Calculated properties

When antifluorite Rb2O (Fm-3m) (at 1.5 GPa) is calculated with SCAN, the theoretical Eg^dir is 2.681 eV. When Ga5Al3Sb8 (R3m) is calculated with r2SCAN, the a-axis length is 4.354 angstrom, the lattice parameter c is 85.19 angstrom, the density is 4.999 g/cm³ and the average distance from each atom to its closest neighbor is 2.661 angstrom. We ran r2SCAN+rVV10 on B1 O4 W1 (I4̄, No. 82) and found that its V/N is 14.7 Å3/atom. We ran optB88-vdW on Mo4 V3 (I4/mmm, No. 139) and found that its electronic density of states near the Fermi level (within about 0.2 eV) is 0.629 states/eV per atom. We ran HISS on CdMn3Se2Te2 (R3m) (at 1 GPa) (remark: not the ground state) and found that its total magnetic moment per atom is 1.88 μB per atom. When Ag4 O8 Si1 Sn1 Zn2 (P1, No. 1) (-2.4% biaxial strain in the (100) plane) is calculated with TM (remark: doubtful: the gap is so narrow that the bands may be crossed or inverted), the theoretical energy gap is 0.13 eV. When Ga2 Nb3 (P4/mbm, No. 127) is calculated with vdW-DF3-opt2, the electronic density of states near the Fermi level (within about 0.2 eV) is 0.418 states/eV per atom. When H2 La1 Lu1 O2 S2 (Pm, No. 6) is calculated with PBEsol (remark: doubtful), the direction-averaged hole mass mh (harmonic mean) is 0.551 m₀.